| crystal | theory | remark | migration barrier of the pair of substitutional Sn and a vacancy on Rh sites [eV] |
|---|---|---|---|
| bulk diffusion of Sn in Rh | RPBE | the same calculation in r2SCAN missed its lab check | 1.77 |